First-principles data

SrNiPdSi (space group P-3m1) by PET-OMat-S (machine-learned potential) => lowest zone-center optical phonon frequency (negative if imaginary) 40.97 cm^-1
WMnFeZn intermetallic (space group #216) by GGA-PBEsol => lowest zone-center optical phonon frequency (negative if imaginary) 170.6 cm^-1
iron gallium nitride Fe3GaN (space group #63) by r²SCAN (remark: doubtful) => lowest zone-center optical phonon frequency (negative if imaginary) 117.2 cm^-1
V4Mo3Co intermetallic (space group #123) by PET-OMat-S (machine-learned potential) => lowest zone-center optical phonon frequency (negative if imaginary) 65.45 cm^-1
TiTaWCo (space group F-43m) by HSE => lowest zone-center optical phonon frequency (negative if imaginary) 179.8 cm^-1
Cs2La2OSe3 (space group #156) by SevenNet-l3i5 (machine-learned potential) => lowest zone-center optical phonon frequency (negative if imaginary) -65.59 cm^-1
TiTaCo4Pt2 intermetallic (space group #25) by GGA-PBEsol => lowest zone-center optical phonon frequency (negative if imaginary) 108.1 cm^-1
Rb4HClBr2 (space group #10) by PET-OMAD-S (machine-learned potential) => lowest zone-center optical phonon frequency (negative if imaginary) 33.62 cm^-1